Simulation summary

HSE gives A15 V3Au (-0.8% isotropic strain within the (110) plane) a theoretical energy band gap of 0.00 eV. As measured, unstrained V3Au (A15, Pm-3n) has a band gap of 0 eV (a metal, no gap). r²SCAN gives LaYGeSe in R3m (remark: doubtful) a bulk resistivity at room temperature of 67.4 micro-ohm cm. TASK gives MgCdZn2Te4 in R3m a theoretical energy band gap of 2.41 eV. r²SCAN gives Sn2GeSSe5 in P3m1 (remark: doubtful: the gap is so narrow that the bands may be inverted) a hole conductivity effective mass (directional harmonic mean) of 0.572 m_e. HSE06+BSE predicts that Mg2SrBr6 in P-62m has a n(589 nm) with excitonic effects of 2.230. r2SCAN+D3(BJ) predicts that CsKAuBi in Ama2 has an average volume per atom of 39.1 A^3/atom. r2SCAN+D3(BJ) gives Ba2GaO3Br in P4/nmm a me* of 0.38 m_e. GGA-PBEsol gives Ba2Cu in Amm2 a near-Fermi-level density of states (DOS, window half-width ≈ 0.2 eV) of 0.922 states/eV per atom, a mean Fermi velocity ⟨vF⟩ of 3.097 10⁵ m/s, a direction-averaged ωp of 2.857 eV and a bulk resistivity × MFP, directional mean of 24.25 10⁻¹⁶ Ω m². GGA-PBEsol predicts that CdZn2S2Se in Imm2 has a theoretical minimum vertical band gap of 1.175 eV. r2SCAN+D3(BJ)-ATM predicts that MgZn5O6 in P-3m1 (at 6 GPa) has an average volume per atom of 9.3 A^3/atom. DFT-LDA gives Co3Ga2Ge in Cmmm (+2.4% shear deformation between [100] and [001]) a total magnetic moment per atom of 0.25 Bohr magnetons per atom. HSE gives hexagonal diamond Si in P63/mmc a theoretical energy band gap of 1.00 eV. In experiments on it, the optical gap is 1.2 eV (4H, single crystal). HSE predicts that Pb2MgN6C6O6 in R-3 (remark: doubtful: two programs disagree under PBEsol) has a c lattice constant of 17.04 Å. MACE-MPA-0+D3(BJ) (machine-learned potential) gives AlAsSiSe in P3m1 (remark: without LO-TO splitting) an ω_max(Γ) of 460 cm⁻¹. M05-2X gives MgSc2GeO6 in P-3m1 (+0.8% isotropic strain within the (0001) plane) a theoretical minimum vertical band gap of 3.727 eV. WC gives L12 VCo3 a ΔHf of -0.22 eV/atom.